Calculated properties

Si0.5Ge0.5(100)-(2×1) slab with every dimer atom bonded to a single Cl, etch step (*Ge)2(*GeCl)SiCl + Cl(g) → (*Ge)(*GeCl)SiCl2 + *Ge• (Cl• breaking the Si-Ge back bond, from the Si side), Si site, starting bonds (Å): Cl 2.04, Ge 2.38, Ge 2.39, Ge 2.46, cell 1.22 nm² | RPBE//r²SCAN+rVV10 (remark: not checked against measurements; a structure isn't fully relaxed; its electronic state is in doubt; one random arrangement of the alloy; without the halogen atom's spin-orbit coupling) | energy of the product relative to the separated reactants: -1.13 eV
the reaction CH3CH2CH2* → CH3CHCH2* + H* on Si/Ti-terminated C54-TiSi2(131) (axes a < b < c) | r²SCAN+rVV10//rev-vdW-DF2 (remark: not checked against measurements) | ΔE_rxn (species adsorbed separately): 0.25 eV
clean In0.5Ga0.5As(110), etch step *Ga + *AsH2 + HBr(g) → *Ga-Br + AsH3(g) (HBr turning AsH2 into AsH3, with its Br going to Ga; once the site has reacted with 2 HBr), 1.46 nm² slab model | r²SCAN+rVV10 (remark: not checked against measurements; other bonds change too; the alloy is an ordered stand-in) | ΔE_rxn (separated reactants → separated products, best site found): -0.84 eV
CH3OH* dissociation to CH2OH* + H* on I/Mo(321) with 6.3 I atoms/nm², lateral cell area: 1.11 nm² | RPBE//rev-vdW-DF2 (remark: not checked against measurements) | ΔE_rxn (species adsorbed separately): 0.29 eV
elementary step HCOOH(ad) → HCOO(ad) + H(ad) on acac-modified Rh(111) (ligand density 1.3 nm⁻²), 1.57 nm² cell, acac: acetylacetonate | r²SCAN+rVV10//rev-vdW-DF2 (remark: not checked against measurements; the slab's lower magnetic state isn't used) | ΔE_rxn (species adsorbed separately): -0.81 eV
Si(100)-(2×1) slab fully H-capped at the dimers, one H per dimer atom, etch step (*Si)2(*SiH)Si(OH) + OH(g) → Si-O-Si, with the radical bridging the two atoms whose bond has parted (OH• breaking the Si-Si back bond), A = 1.18 nm² per surface cell | r²SCAN+rVV10 (remark: not checked against measurements; the product isn't quite the equation's) | lowest reaction energy found among the sites, separated reactants to product: -2.53 eV
fluorinated monoclinic ZrO2(-111), with 18.0 F per nm², ligand transfer F* + CCl4 → Cl* + CFCl3, which hands Cl to a top Zr atom (originally bonded to 5 F and 3 O), 1.33 nm² cell | r²SCAN+rVV10 (remark: not checked against measurements; other bonds change too; the product has a lower form; the starting site has a lower form; the surface is metastable, as it has a lower form) | reaction energy from the separated reactants to the separated products: 0.94 eV | E_des(product): 0.49 eV
the reaction Ru(EtCp)(dmpd)* + O* → Ru(EtCp)* + CH3C(CH2)CHC(CH3)CH2O* on Ru(10-11), dmpd: 2,4-dimethylpentadienyl | optB88-vdW//rev-vdW-DF2 (remark: this method puts whole depositions too far uphill) | ΔE_rxn (species adsorbed separately): -2.20 eV
CH3–N bond-breaking step CH3N* → CH3* + N* on Al-terminated D023-ZrAl3(110) | rev-vdW-DF2 (remark: not checked against measurements) | ΔE_rxn (species adsorbed separately): -0.17 eV
surface reaction H2* → 2 H* over the Al-terminated (100) plane of NiAl | RPBE//rev-vdW-DF2 (remark: not checked against measurements) | ΔE_rxn (species adsorbed separately): -0.84 eV
reaction Al(C2H5)I* → AlI* + C2H5* on Al/Cu-terminated θ-CuAl2(101) | r²SCAN+rVV10//rev-vdW-DF2 (remark: this method puts whole depositions too far uphill) | ΔE_rxn (species adsorbed separately): 0.04 eV
Hf2Si2O5N2 (amorphous), reaction Si-O + H2 → Si-H + H-O of one molecule with one Si-O bond, attack at the Si of one SiO1N3 unit, 1.63 Å bond taken as typical, leaving O shared by 2 Si with a bridging angle of 132° | PBE0-D3(BJ) on r²SCAN+rVV10 geometries (remark: the same calculation in r2SCAN+rVV10 missed its lab check on reaction energies; a learned potential made the glass; the search is unsure in glasses with a metal; the attacked bond doesn't fully break) | net reaction energy E_rxn (reference: molecule in vacuum and empty glass matrix, negative values favorable): 1.63 eV